Simulation summary

When the complex formed by tin substituting for gallium and a gallium vacancy (Sn_Ga–V_Ga) in GaAs (charge -1, spin 1/2, about C1 symmetry, nucleus: As with 3 Ga at 2.42 to 2.45 Å, 3.65 Å from the atom with the most spin) is calculated with r²SCAN on HSE06 geometries (remark: probably depends on the cell's size; sensitive to the k-mesh), the ⁷⁵As nuclear quadrupole coupling constant is -47.3 MHz and the site spin magnetisation (Voronoi-cell integration) is 0.057 electrons.